DFT results

Within r²SCAN+rVV10, the etch step (*NH)(*O)2SiF + HCl(g) → (*O)2SiClF···*NH2 (HCl adding across the Si-N back bond; NH in place of one of the site's O neighbours) on hydroxylated (101) surface of α-cristobalite SiO2 with 4.9 single silanol groups nm⁻² (simulation cell with a 1.63 nm² cross-section parallel to the surface) (remark: this method missed its lab check on barriers) is found to have an activation energy Ea, referenced to the adsorbed state of 0.71 eV, an ETS − E_separated reactants of 0.35 eV and a reverse barrier of 0.08 eV.
Within r²SCAN+rVV10, the reaction Si-H* + SiMe3(NC4H8) → Si-SiMe3* + pyrrolidine (ligand exchange on a hydrogen-ended surface) on H-passivated Si(100)-(2×1), each dimer atom bonded to one H (cell cross-section 1.18 nm² parallel to the surface) (remark: not checked against measurements) is found to have an Ea (relative to the adsorbed state) of 1.20 eV, an ETS − E(separated reactants) of 0.70 eV, a reverse barrier from the adsorbed products of 0.91 eV and an overall energy barrier including desorption (largest rise from any state to a later one) of 1.20 eV.